Calculated properties

optB88-vdW//rev-vdW-DF2 gives the reaction Mo(CH2CHCH2)Cp(CO)2* → MoCp(CO)2* + CH2CHCH2* on Mo(321) precovered with 1.8 CH2CHCH2 per nm² (surface cell area 1.67 nm²) (remark: the same calculation in rev-vdW-DF2 missed its lab check on clean surfaces' barriers; the barrier may be far too high, as the path may not begin at the reactant's lowest pose; the layer rearranges into a higher form than its reference, and a lower one may exist; the search may have missed a lower arrangement of the layer; the saddle is mainly another motion than the bond's breaking) an E_TS relative to the gas-phase reactant of -3.68 eV.

rev-vdW-DF2 gives the reaction RhCp(CO)2* → Rh(CO)2* + (Cp)* on Rh(211) precovered with 7.9 NH per nm² (surface cell area 1.78 nm²) (remark: this method missed its lab check on clean surfaces' barriers) an E_TS relative to the gas-phase reactant of -1.94 eV.

optB88-vdW//rev-vdW-DF2 predicts that Si₂H₆* → SiH₃SiH₂* + H* on acac-precovered Ru(0001) (2.5 acac/nm²) (1.59 nm² cell, acac: acetylacetonate) (remark: the same calculation in rev-vdW-DF2 missed its lab check on clean surfaces' barriers; any barrier to entering the layer is left out) has an E_TS relative to the gas-phase reactant of -3.98 eV.

rev-vdW-DF2 predicts that the reaction Ir(CH2CHCHCH2)(Cp)* → Ir(CH2CHCCH2)(Cp)* + H* on Ir(111) precovered with 5.6 NH per nm² (surface cell area 1.61 nm²) (remark: this method missed its lab check on clean surfaces' barriers; the layer has a lower arrangement that the search missed; counts from the reactant's rearranged layer; the top may be too high, as its layer is in a higher form than the reactant's; the search may have missed a lower arrangement of the layer; any barrier to entering the layer is left out) has an E_TS relative to the gas-phase reactant of 0.20 eV.